Compound & Space group & lab value & Theory & Remark & Formation energy [eV per atom] \\
\hline
Ba2Zn4BiP3 & C222 & - & DFT (PBEsol) & - & -0.44 \\
Ba$_{3}$P$_{2}$O$_{2}$Se$_{6}$ & P$\bar{3}$m1 & - & r2SCAN+rVV10 & - & -1.71 \\
LaTi2SnC & P4/mmm & - & r2SCAN meta-GGA & - & -0.37 \\
CaGeAs$_{2}$ & I$\bar{4}$2d & - & r2SCAN meta-GGA & - & -0.61 \\
YVSe$_{4}$ & I4$_{1}$/amd & - & DFT-LDA & - & -0.98 \\
NaLiTa2S4 & P-3m1 & - & mBEEF & - & -1.28 \\
Ti$_{4}$SiC$_{2}$S & P$\bar{6}$m2 & - & BEEF-vdW & - & -1.03 \\
Ti$_{2}$Rh$_{2}$Co$_{3}$Ni & Fmmm & - & DFT (PBEsol) & - & -0.43 \\
CaAu2Se2 & P-3m1 & - & DFT-LDA & - & -0.65 \\
Mg$_{3}$P$_{2}$ (magnesium phosphide) & P$\bar{3}$m1 & Mg3P2 (cubic, Ia-3): formation enthalpy = -466 kJ/mol & PET-OMAD-S (machine-learned potential) & - & -0.64 \\
RaBaSe$_{2}$ & R$\bar{3}$m & - & SOGGA & - & -1.94 \\
InAl$_{2}$GaAsBi$_{3}$ & Pm & - & PET-MAD-S 1.6 (machine-learned potential) & - & -0.11 \\
Hf$_{2}$ZrSSe$_{5}$ & Cm & - & optB88-vdW & - & -1.50 \\
HfPtNiCu & F$\bar{4}$3m & - & DFT (PBEsol) & - & -0.52 \\
RuCu$_{4}$ & I4/mmm & - & optB88-vdW & doubtful: it includes the strain energy of another functional's geometry & 0.15 \\
Hf2N2Se & P-3m1 & - & PET-OMat-S (machine-learned potential) & - & -1.71 \\
Li$_{3}$PO$_{4}$ (lithium phosphate) & P$\bar{4}$3m & Li3PO4 (phase not stated): formation enthalpy = -2095.8 kJ/mol (298.15 K) & SevenNet-0 (machine-learned potential) & - & -2.27 \\
BaHfS$_{3}$ (barium hafnium sulfide) & Cmmm & - & HSE06 hybrid DFT & - & -2.00 \\
TiRuAuPt & Pmmm & - & TPSS & - & -0.45 \\
ordered EuSe$_{0.5}$Te$_{0.5}$ & Pmmn & - & HSE06 hybrid DFT & doubtful: it includes the strain energy of another functional's geometry & -2.03 \\
WRu$_{2}$Ir & Cmcm & - & HSE06 hybrid DFT & - & -0.31 \\
Zr$_{3}$S$_{3}$Se$_{2}$Te & P3m1 & - & vdW-DF3-opt2 & - & -1.46 \\
IrSnSe$_{4}$ & C2/m & - & r2SCAN meta-GGA & doubtful: it includes the strain energy of another functional's geometry & -0.39 \\
BaCaScNbO$_{6}$ & F$\bar{4}$3m & - & DFT-LDA & doubtful: it includes the strain energy of another functional's geometry & -3.41 \\
In$_{4}$SbBi$_{3}$ & P$\bar{4}$3m & - & r2SCAN meta-GGA & - & -0.12 \\
KRuO$_{3}$ & P2$_{1}$/m & - & optPBE-vdW & - & -1.42 \\
Rb$_{3}$LuCl$_{6}$ & R$\bar{3}$ & - & MS1 & - & -2.25 \\
SrRuCdH$_{6}$ & R3m & - & RPA@r2SCAN & - & -0.27 \\
LaRh$_{2}$SiAs & I4mm & - & r2SCAN meta-GGA & - & -1.10 \\
Mn$_{2}$Al$_{2}$Ge & P$\bar{3}$m1 & - & HSE06 hybrid DFT & doubtful & 0.05 \\
K$_{2}$CdGeS$_{4}$ & I$\bar{4}$ & - & DFT (PBEsol) & - & -0.87 \\
Pd$_{2}$AuIn$_{3}$ & P$\bar{3}$m1 & - & SevenNet-0 (machine-learned potential) & - & -0.37 \\